DFT results

SnS2 [Fd-3m], +2.4% shear strain between [001] and [110] by HLE16 (remark: doubtful) → hole mass (harmonic mean over directions) 1.294 m_e